formula; symmetry; system; theory; remark; result
CsLiTeCl6; P312, trigonal; -; HSE06 hybrid DFT; -; calculated energy band gap 3.9 eV
Ga8N3P3Sb2; P1, triclinic; oxygen substitutional on nitrogen (O(N)) (site 3 of 3), 1 in 6; r2SCAN meta-GGA; -; average DOS within approximately ±0.4 eV of the Fermi level 0.100 states/eV per atom
La2FeCoCGe2; Cm; (010) surface, 6.0 Å film; r2SCAN meta-GGA; doubtful: it includes the strain energy of another functional's geometry; surface energy σ 1.7 J m⁻²
BaCa3Ge2; Pmc21; -; PET-OMAD-S (machine-learned potential); -; cell volume per atom 30 Å³ per atom